Simulation summary

DFT (PBEsol) gives Si at a substitutional site in hcp Co in P63/mmc a solute local moment of -0.1 Bohr magnetons and a change in total magnetic moment due to the defect of -3.5 Bohr magnetons.